Computed values

formula  symmetry  theory  result
tetragonal Sr2IrO4  I4/mmm, no. 139  r2SCAN  density of states at the Fermi level with spin-orbit coupling 0.36 per eV per atom
monoclinic Fe2Pd5Pt2  C2/m, no. 12  r2SCAN  density of states at the Fermi level with spin-orbit coupling 0.64 per eV per atom
orthorhombic Hf5Rh2In4  Pbam, no. 55  r2SCAN  density of states at the Fermi level with spin-orbit coupling 0.24 per eV per atom
cubic IrPtCuAl  F-43m, no. 216  r2SCAN  density of states at the Fermi level with spin-orbit coupling 0.35 per eV per atom; cohesion energy calculated with SO coupling 5.31 eV per atom
tetragonal La2Pd4Ga3Bi  P-4m2, no. 115  r2SCAN  density of states at the Fermi level with spin-orbit coupling 0.55 per eV per atom
orthorhombic Hf8RuTe6  Pmmn, no. 59  r2SCAN  density of states at the Fermi level with spin-orbit coupling 0.46 per eV per atom
cubic WFe2  Fd-3m, no. 227  r2SCAN  density of states at the Fermi level with spin-orbit coupling 0.92 per eV per atom; cohesion energy calculated with SO coupling 5.46 eV per atom
Ir4SnSi3  Pm  r2SCAN  density of states at the Fermi level with spin-orbit coupling 0.49 per eV per atom
tetragonal RhPt6Au  P4/mmm, no. 123  r2SCAN  density of states at the Fermi level with spin-orbit coupling 1.13 per eV per atom
rhombohedral BaNiIrGa  R3m, no. 160  r2SCAN  density of states at the Fermi level with spin-orbit coupling 0.90 per eV per atom
hexagonal Hf3Zr3MnSb2  P-62m, no. 189  r2SCAN  density of states at the Fermi level with spin-orbit coupling 0.45 per eV per atom
triclinic US4I  P-1, no. 2  r2SCAN+rVV10  density of states at the Fermi level with spin-orbit coupling 0.22 per eV per atom
hexagonal Hf2ZnAl3  P63/mmc, no. 194  r2SCAN  density of states at the Fermi level with spin-orbit coupling 0.45 per eV per atom; cohesion energy calculated with SO coupling 4.53 eV per atom
orthorhombic Zr2Ir3Ga9  Cmcm, no. 63  r2SCAN  density of states at the Fermi level with spin-orbit coupling 0.15 per eV per atom
cubic Hf4Rh7Sn6  Im-3m, no. 229  r2SCAN  density of states at the Fermi level with spin-orbit coupling 0.40 per eV per atom
trigonal Rh2PtZn3  P-3m1, no. 164  r2SCAN  density of states at the Fermi level with spin-orbit coupling 0.35 per eV per atom; cohesion energy calculated with SO coupling 3.87 eV per atom
tetragonal Sr2Ni4Sn3Sb  P-4m2, no. 115  r2SCAN  density of states at the Fermi level with spin-orbit coupling 0.56 per eV per atom
tetragonal WMnRh2  P4/mmm, no. 123  r2SCAN  density of states at the Fermi level with spin-orbit coupling 0.75 per eV per atom; cohesion energy calculated with SO coupling 5.51 eV per atom
Ca3ScHf2As6  C2/m  r2SCAN  density of states at the Fermi level with spin-orbit coupling 0.21 per eV per atom
monoclinic Ni2Pt5Cu2  C2/m, no. 12  r2SCAN  density of states at the Fermi level with spin-orbit coupling 1.07 per eV per atom; cohesion energy calculated with SO coupling 4.82 eV per atom
Zr3TaGa2  Fmm2  r2SCAN  density of states at the Fermi level with spin-orbit coupling 0.71 per eV per atom
tetragonal SrRuIrAs2  I-4m2, no. 119  r2SCAN  density of states at the Fermi level with spin-orbit coupling 0.36 per eV per atom
Ba2Ag4Bi3Sb  P-4m2  r2SCAN+rVV10  density of states at the Fermi level with spin-orbit coupling 0.33 per eV per atom
URu4B4  I41/acd  r2SCAN  density of states at the Fermi level with spin-orbit coupling 0.14 per eV per atom
MnPdTe3  Pm  r2SCAN+rVV10  density of states at the Fermi level with spin-orbit coupling 0.42 per eV per atom
rhombohedral Sc4PdAu2Ga  R-3m, no. 166  r2SCAN  density of states at the Fermi level with spin-orbit coupling 0.57 per eV per atom
rhombohedral Y3Pt4Ge13  R3c, no. 161  r2SCAN  density of states at the Fermi level with spin-orbit coupling 0.27 per eV per atom
orthorhombic ordered SnTe0.75Se0.25  Cmmm, no. 65  r2SCAN+rVV10  density of states at the Fermi level with spin-orbit coupling 0.016 per eV per atom
orthorhombic Sc3Au2Ga3  Cmcm, no. 63  r2SCAN  density of states at the Fermi level with spin-orbit coupling 0.47 per eV per atom
ScHf3C4  P2/c  r2SCAN  density of states at the Fermi level with spin-orbit coupling 0.28 per eV per atom; cohesion energy calculated with SO coupling 7.49 eV per atom
Ti3Ru2Pt  P4/mmm  r2SCAN  density of states at the Fermi level with spin-orbit coupling 0.79 per eV per atom; cohesion energy calculated with SO coupling 6.04 eV per atom
orthorhombic Ca7Pd2Au2  Imm2, no. 44  r2SCAN  density of states at the Fermi level with spin-orbit coupling 0.46 per eV per atom